Simulation summary

An O atom (bonded to 3 In and 1 Zn at 2.04 to 2.28 Å) (the lower in coupling of 2 such) in amorphous In-Zn oxide (In:Zn = 2:1) (defect-free, quenched sample 7) was studied in LAK on r²SCAN geometries (remark: such values missed their lab check; a learned potential made the glass), where its oxygen-17 quadrupolar coupling C_Q equals -1.17 MHz.

Within PBEsol, the band of the antisymmetric deformation of SiH3 bonded to Ge (mixed with the antisymmetric deformation of SiH3 bonded to Si; 2 modes per cell) at the reacting site after the step Si2H6(g) → SiH3* + SiH3* (at two bonded surface atoms (bare Si and bare Ge)) on Si(110) with adsorbed H covering the rest of the surface (lateral cell size 1.3 nm²) (remark: not checked against measurements; the product may have lower forms; rough, from few k-points) is found to have an in-plane IR intensity per cell (x + y) of 89 km/mol.

A lithium substitutional on zinc in zinc-blende ZnS (#216) was studied in HSE06, where its Li–S nearest-neighbour bond length for charge +1 equals 2.24 angstrom, its distance of the Li atom from the lattice site, charge +1 equals 0.57 angstrom, its Li–S nearest-neighbour bond length for charge -1 equals 2.33 angstrom and its distance of the Li atom from the lattice site, charge -1 equals 0.04 angstrom.

Within r²SCAN+rVV10, the ligand transfer F* + HI → I* + HF, which hands I to a top Al atom (originally bonded to 6 F) on 6-fold site of α-AlF$_3$(01$\bar{1}$2) (lateral cell area of 1.92 nm²) is found to have a zero-point correction to the activation barrier from the adsorbed state of -0.05 eV, a ZPE(TS) − ZPE(separated reactants) of 0.01 eV, a zero-point energy change upon adsorption prior to reaction of 0.06 eV and a change in zero-point energy from the separated reactants to the separated products of 0.05 eV.